compound & case & functional & remark & calculated Eg(Γ) before the molecule arrives [eV] & calculated Eg(Γ) of the cell in the reactant complex [eV] & calculated transition-state band gap at Γ [eV] & calculated zone-centre energy gap of the cell at the product geometry [eV] \\
\hline
organosilicate glass (SiCOH) with one methyl group to three Si (modelled as Si30C10O55H30) & reaction Si-O + HBr → Si-Br + H-O of one molecule with one Si-O bond, at one 1.61 Å bond picked as typical, with the attacked Si bonded to 4 O, and the leaving O to 2 Si at an angle of 138° to the bond & PBE0-D3(BJ) on r²SCAN+rVV10 geometries & the glass is a bond-switching model & 8.08 & 7.44 & 7.31 & 7.34 \\